First-principles data

baddeleyite-type hafnium oxide, Al at the Hf position complexed with Nb at the Hf position (AlHf–NbHf), charge -1, spin 1/2, about C1 symmetry, nucleus: Nb with 7 O at 2.02 to 2.25 Å, part of the defect and with the most spin by DD-PBE0 on HSE06 geometries (remark: transition-metal guests' couplings missed their lab check; much of the isotropic part may be the PAW potential's error; the PAW potential put a test molecule's isotropic part far off; the orbital term is left out, and may be large) → isotropic HFCC of niobium-93 -244 MHz